Calculated properties

r²SCAN+rVV10 run on ZrOSe [No. 198] finished: crystal density = 6.25 g cm⁻³, E_hull (compound itself excluded from the hull) = 15 meV per atom, cohesive energy per atom = 6.51 eV atom⁻¹